With r2SCAN+D3(BJ)-ATM, we obtain for luzonite-type InGa3As4 an effective mass of electrons of 0.04 m0.